Computed values

PBE run on Pd₂Si (palladium silicide) [No. 189] finished: density of states within about 0.4 eV of the Fermi level = 0.214 states/eV per atom
PET-OMat-S+D3(BJ) (machine-learned potential) run on ZrSnS₄ (zirconium tin sulfide) [No. 10], atomically thin sheet, 2-layer slab finished: cleavage energy = 0.38 J/m²
r2SCAN+rVV10 run on B₆P₅As [No. 8] (remark: doubtful: it includes the strain energy of another functional's geometry) finished: formation energy = -0.43 eV per atom
r2SCAN+rVV10 run on TaWN₂ (tantalum tungsten nitride) [No. 25], neutral vacant tantalum site, cell size N_atoms = 32 finished: density of states within about 0.4 eV of the Fermi level = 0.259 states/eV per atom
PET-OMAD-S (machine-learned potential) run on IrRh₂Al₃ intermetallic [No. 12], aluminum-site germanium (next to 2 Ir and 6 Rh), 1 of 12 replaced finished: substitution energy = 1.58 eV
MACE-MPA-0 (machine-learned potential) run on SrPd₃Pt₂ intermetallic [No. 65] finished: volume = 19.1 Å³ per atom
PBEsol run on MoC [P63/mmc], (10-10) surface, 5.0 Å film finished: work function = 4.63 eV; vs measured: MoC (phase not stated): work function 3.8 eV
PBE run on Ge₅SiN₈ [No. 82], neutral vacant germanium site (site 1 of 2), 28-atom cell, chemical potentials of the pure elements (remark: doubtful: it includes the strain energy of another functional's geometry) finished: formation energy = 7.06 eV